Calculated properties

crystal	symmetry	case	method	remark	result
near-interfacial V_O in an amorphous HfO2/In2O3 bilayer, both layers amorphous	-	2.6 Å deep in the a-In2O3 layer measured from interface 2, bonded to 4 In	DFT-HSE06	one site in one model; shallow levels aren't counted; a lower structure may be missing	thermodynamically stable charge state for all Fermi levels in the gap of amorphous In2O3 2 e
[Ba(C6H5O7)(H2O)5]⁻(aq)	-	distorted dodecahedral, singlet, ligand bound by 1 alcohol OH and 2 carboxyl O, protonated at coordinated alcohol O; ligand, in any protonation state: citrate	B3LYP-D4/C-PCM with no outer waters	-	O–H bond length of the H with the most positive partial charge 0.970 Å; zero point energy EZP 612.4 kJ/mol; coordination number of the Ba center 8
amorphous SiO2 surface with an OH density of 4.1 nm⁻²	-	reaction O-H* + Hf(NMe2)4 → O-Hf(NMe2)3* + HNMe2 (Hf(NMe2)4 = tetrakis(dimethylamido)hafnium) at a full inhibitor layer of tris(dimethylamino)(methyl)silane (bound by SiMe(NMe2)3 + H* → SiC5H15N2* + C2H7N; 1.4 per nm²), less one molecule per cell,, lateral cell area 1.45 nm², under 10 Pa of gas	transition-state theory on rev-vdW-DF2//r2SCAN+rVV10	not checked against measurements; an upper limit; one patch of a glass that a learned potential made; the slab has a lower form; with estimated vibrations	log10 of the reactive sticking coefficient at 250 °C 0.0
diamond cubic Si	Fd-3m	interstitial C next to interstitial O, charge +1, spin 1/2, about Cs symmetry, nucleus: Si with 1 C at 1.81 Å and 3 Si at 2.34 to 2.39 Å, 1.81 Å from the atom with the most spin	r2SCAN on HSE06 geometries	sensitive to the k-mesh	net spin within the atom's Voronoi cell 0.014 electrons
amorphous Al2O3 surface with an OH density of 7.2 nm⁻²	-	reaction O-[C3H9Si]* + MoOF4 → O-MoOF3* + [C3H9Si]F at a full inhibitor layer of (dimethylamino)trimethylsilane (bound by SiMe3(NMe2) + H* → SiC3H9* + C2H7N; 2.7 per nm²), supercell area of 1.11 nm²	r2SCAN+rVV10	not checked against measurements; an unconfirmed saddle; one patch of a glass that a learned potential made; the slab has a lower form	ETS relative to the separated reactants 0.09 eV; activation barrier relative to the adsorbed state 0.90 eV
solid Si3NH9 (SMILES [SiH3]N([SiH3])[SiH3])	-	molecular solid, space group: P-1, formula units per primitive cell: 2	PBE0-D4//rev-vdW-DF2	the same calculation in rev-vdW-DF2 missed its lab check on differences between like compounds; melting and decomposition are ignored	common logarithm of the equilibrium vapor pressure in Pa at -100 °C -2.2; common logarithm of the equilibrium vapor pressure in Pa at -50 °C 1.7; common logarithm of the equilibrium vapor pressure in Pa at 0 °C 4.1; common logarithm of the equilibrium vapor pressure in Pa at 25 °C 5.0; solid–vapour equilibrium temperature at 1 Torr 231 K
perovskite-type SrTiO3/SrSnO3 superlattice with (111) interfaces	-	2 and 2 cation planes in turn, stress-free, space group Pc, pseudocubic axes a ≤ b ≤ c, single domain at 0 K and fixed strain	DFT-PBEsol	the same calculation in r2SCAN+rVV10 missed its lab check; omits the quantum motion that keeps real SrTiO3 non-polar	relative permittivity perpendicular to the layers, evaluated between ±1 MV/cm 36.4; polarization induced by 1 MV/cm (normal to the layers, in the stiffer sense) 3.10 μC/cm²; energy density stored at 1 MV/cm (normal to the layers, in the stiffer sense) 1.55 J/cm³; polarization induced by 1 MV/cm (normal to the layers, in the softer sense) 3.16 μC/cm²; energy density stored at 1 MV/cm (normal to the layers, in the softer sense) 1.58 J/cm³
reaction Sc(Me-amd)* → Sc* + Me-amd* on Al/Sc-terminated Al3Sc(111)	-	Me-amd: N,N'-dimethylacetamidinate	rev-vdW-DF2	-	scandium-nitrogen distance in the activated complex (bond being broken) 2.86 Å; ν‡ (magnitude of the imaginary frequency, fixed slab) 83 cm⁻¹; net Bader charge of the adsorbate at the transition state -0.05 e; ZPE difference between transition state and initial state -0.02 eV
TiGe2	#70	shear displacement by [010] across the (101) plane, 1.03 Å gap between the atomic planes sheared past each other, unit cell with b < a < c	DFT-r2SCAN	not checked against measurements	unstable SFE with out-of-plane relaxation only 2039 mJ/m²; normalised shear displacement at the peak of the γ-line, out-of-plane relaxation only 0.5; τ_max (relaxed only along the normal) 20.48 GPa
OH-terminated amorphous InGaZnO4 (6.9 OH nm⁻²)	-	N atom (in C6H18N3Si; bonded to 2 C and Si; accepting an H bond from O; one of 3 alike) of reacted SiH(NMe2)3 (split into C6H18N3Si (on O) and H (on Ga)), coverage = 0.86/nm2	PBEsol ΔSCF on r2SCAN+rVV10 geometries	not checked against measurements; one small patch, and a learned potential made the glass; the surface is metastable, as it has a lower form; other products may be lower	N 1s BE shift relative to N coordinated to 2 C and one Si in tris(dimethylamino)silane (TDMAS) vapor -0.24 eV
amorphous indium gallium oxide (In:Ga = 2:1 in atomic ratio) with interstitial oxygen	-	at a site where it rests at charge 0 as a peroxide ion, with O bonded to Ga at 1.98 Å, In at 2.30 Å, In at 2.32 Å, and O bonded to Ga at 2.13 Å, In at 2.13 Å	HISS	a learned potential made the glass; not checked against measurements, and a related check on crystals missed; a single hole may be bound too weakly; one site in one model	effective correlation energy U -1.01 eV
Ce dopant on the Hf site at the 180° (010) domain wall in orthorhombic Pca2_1 Hf0.5Zr0.5O2	-	opposite sign of tetragonal distortion in the two domains, no polar-layer offset, local Pbca structure, cations layered along [001], defect of charge 0 at fractional coordinates (0, 0, 0) of the paraelectric parent, wall area 53 Å² per defect	LDA on r2SCAN+rVV10 geometries	not checked against measurements	energy of attraction between the defect and the domain wall (negative if they repel) 0.012 eV; magnitude of the defect energy difference between the two domains 0.001 eV
clean (110) facet of Mo	-	reaction MoCl5 → MoCl4* + Cl* at a full inhibitor layer of phenol (bound by phenol → C6H5O* + ½ H2; 2.6 per nm²), lateral cell area 1.54 nm², under 10 Pa of gas	transition-state theory on optB88-vdW//r2SCAN+rVV10	not checked against measurements; each molecule is taken to wait as the bound ion; the adsorbed precursor is ionized, so this holds only at about one per cell; with estimated vibrations	activation energy for reaction out of the adsorbed state from the Arrhenius equation at 400 °C 0.78 eV; decadic logarithm of the rate coefficient in s⁻¹ for reaction out of the adsorbed state at 400 °C 6.2; log10 of the gross forward rate per site in s⁻¹ at 400 °C, not corrected for the reverse reaction 3.0
gas-phase silyl group transfer between MoO2Cl2 and SiH2Cl2 producing MoO2(SiHCl2)Cl and HCl	-	-	ωB97M-V//ωB97X-D3(BJ)	not checked against measurements	singlet TS enthalpy relative to isolated reactants (T = 298 K) 170.2 kJ/mol
the gas-phase dissociative ionization e⁻ + Ir(OH)2 → Ir(OH) + OH⁺ + 2 e⁻	-	-	B2GP-PLYP-D3(BJ)//ωB97X-D3(BJ)	not checked against measurements; a ground state's spin is unsure	thermochemical threshold at 0 K 16.84 eV
gaseous InH3	-	name: indium trihydride	binary-encounter-Bethe (BEB) theory on Hartree-Fock orbitals with an ωB97M-V threshold	not checked against measurements	peak electron-impact TICS 5.56 Å²; electron ionization (EI) cross-section peak energy 68 eV
isolated Co⁰–Re⁰ atom pair	-	lowest-lying state found, measured from the free-atom dissociation limit	scalar-relativistic r2SCAN	not checked against measurements; r2SCAN's free Co atom has a configuration that isn't the lowest in CCSD(T); lacks spin-orbit coupling, which matters here	interaction potential at an internuclear distance of 1.6 Å 3.165 eV; interaction potential at an internuclear distance of 1.8 Å -0.415 eV; interaction potential at an internuclear distance of 2 Å -1.893 eV
gas-phase ion-pair formation e⁻ + NEt → H2CN⁺ (rearranged) + CH3⁻ + e⁻	-	parent molecule: ethylnitrene	B2GP-PLYP-D3(BJ)//ωB97X-D3(BJ)	not checked against measurements	thermochemical threshold at 0 K 8.30 eV
substrate-free ZrO2 film 8 cation layers thick, cut parallel to the (112) plane of the tetragonal P42/nmc crystal	-	Miller indices refer to a 3.6 × 3.6 × 5.2 Å cell, 1×2 supercell, clean surfaces	r2SCAN+rVV10	not checked against measurements; it may have no barrier to the lower form; only metastable; the k-mesh can miss a band edge	ionization energy (IE) on the side with the higher vacuum energy 6.21 eV; ionization potential (IP) at the face with the lower vacuum level 5.89 eV; depth of the conduction band minimum below the higher of the two surface vacuum levels 2.54 eV; electron affinity of the surface with the lower vacuum level 2.23 eV; computed band gap (counting any surface states) 3.66 eV
surface reaction WF(ads) + H(ads) → W(ads) + HF(ads) on W(110)	-	-	RPBE//rev-vdW-DF2	probably too high; only an estimate, as no saddle converged; the top lies below the separated reactants or products	activation energy relative to the separately adsorbed reactants 2.21 eV
the gas-phase reaction TiF(OMe)3 → Ti(OMe)3 + F	-	-	ωB97M(2)//PBE0-D3(BJ)	-	DH_298 (bond dissociation enthalpy) 563.9 kJ/mol
a shorted capacitor of polar (Pca21) Hf0.5Zr0.5O2 (001) between Si-ended CoSi2(001) electrodes	-	10 cation planes thick, ordered alloy, fluorite-type CoSi2 strained to fit the film, abrupt single-domain model, polarization counted from cubic fluorite	r2SCAN+rVV10	not checked against measurements	principal strain ε_min of the electrode constrained to the film lattice (negative if compressive) -5.1 %; maximum principal strain of the electrode matched to the film (tensile positive) -1.2 %
fluorine incorporated in place of oxygen in an amorphous oxide of In, Ga and Zn in the atomic ratio 1:2:1	-	site: O, original bonds: O–Ga 1.88 Å, O–Ga 1.93 Å, O–Ga 1.98 Å	DFT-HSE06	a learned potential made the glass; not checked against measurements; one site in one model; includes a lasting rearrangement of the glass	(+/-) level's depth below the conduction band minimum -1.02 eV
HF-promoted aqueous Si–F hydrolysis in SiH2(SiH3)–F (a model cluster for Si after halogen etching)	-	1 M etchant, 3 more waters treated explicitly, associative channel	LC-ωPBE-D3(BJ)/SMD//B3LYP-D4	this method missed its lab check; the change with temperature is unreliable	lg(k/s⁻¹) per bond from Eyring theory at 80 °C and c(etchant) = 1 mol/L 3.0
RuAl(110) surface carrying 8.0 adsorbed oxygen atoms per nm², with no adsorbates beforehand	-	removal of one surface atom as Ru(g), cell area 1.00 nm²	r2SCAN+rVV10	not checked against measurements; a rebuilt layer, which a real surface needn't reach; an upper bound; r2SCAN+rVV10's magnetism here may be an artefact	removal energy of the most easily removed site found, with surface species providing any ligands 7.45 eV
CaPd5	#191	-	DFT-PBEsol	not checked against measurements	resistivity–mean free path product for transport along a, constant-λ approximation 11.7 ×10⁻¹⁶ Ω m²; c-axis ρ₀λ figure of merit in the constant-mean-free-path approximation 6.50 ×10⁻¹⁶ Ω m²; direction-averaged ρ₀λ product (constant mean free path approximation) 9.22 ×10⁻¹⁶ Ω m²
bare TiN(100)	-	reaction [C5H7O2]* + WCl5 → Cl* + [C5H7O2]WCl4* at a full inhibitor layer of acetylacetone (enol) (bound by Hacac → C5H7O2* + ½ H2; 3.4 per nm²), 1.78 nm² cell, gas at 10 Pa	transition-state theory on rev-vdW-DF2//r2SCAN+rVV10	not checked against measurements; each molecule is taken to wait as the bound ion; other bonds change too; with estimated vibrations	log10 of the rate constant of the reverse reaction in s⁻¹ at 400 °C -1.3
a Ga vacancy with added 2 H near the interface of amorphous SiO2 on amorphous InGaZnO4	-	2.6 Å into the amorphous InGaZnO4 from interface 1	TASK	one site in one model; a metastable level in HSE06; includes a wider rearrangement of the stack; the same calculation in HSE06 missed its lab check	Et − Ev (+1/0), a-InGaZnO4 1.03 eV
a-Si3N4 (4.3 F nm⁻², 4.3 NH nm⁻²)	-	etch step (*N)SiF3 + H(g) → *NH + SiF3(g) (H• breaking the last Si-N back bond, from the N side; once the site has reacted with 2 HF), at a site with one Si that starts bonded to F at 1.57, F at 1.58, F at 1.58 and N at 1.67 Å, whose 1.67 Å bond breaks, 1.16 nm² cell	r2SCAN+rVV10	not checked against measurements; one patch of a glass that a learned potential made; one site of one small amorphous model; the surface is metastable, as it has a lower form	E_ads of the reactant (negative if bound) -0.10 eV
Cu(111) without adsorbates	-	one impact of a neutral 15 eV Ar atom, normal incidence, aimed 0.1 Å from the topmost Cu atom, impact parameters 0.10 Å to top-layer Cu and 1.36 Å to Cu lying 2.1 Å below the top, slab temperature 0 K	r2SCAN molecular dynamics	one trajectory, not a mean	kinetic energy of all atoms neither sputtered nor reflected at the end of the run (193 fs) 5.34 eV; rise in the system's potential energy when the run ends at 193 fs 4.51 eV; cumulative energy removed by heat-bath damping at the end of the run (t = 193 fs) 2.50 eV
BHOCH(CH2N(CH3)2)(CH3)* → BOCH(CH2N(CH3)2)(CH3)* + H* on the Ni(111) surface	-	-	harmonic transition-state theory on r2SCAN+rVV10//rev-vdW-DF2	the same calculation in rev-vdW-DF2 missed its lab check on barriers	decadic logarithm of the forward rate coefficient in s⁻¹ at 200 °C 12.5; decadic logarithm of the forward rate coefficient in s⁻¹ at 300 °C 12.7; decadic logarithm of the forward rate coefficient in s⁻¹ at 400 °C 12.9; log10 of the reverse rate constant in s⁻¹ at 300 °C, per site at unit coverages 9.6
Ge(OH)3-OGeH3 in an aqueous medium	-	initial state, bond at the dash not yet attacked	ωB97M-V/SMD//B3LYP-D4	-	Wiberg bond order between the central Ge and the leaving O 0.81; partial charge on the central Ge from IAO population analysis 1.78 e; IAO charge on the leaving O -0.94 e; E_HOMO -10.883 eV; E_LUMO (possibly a diffuse state) 0.507 eV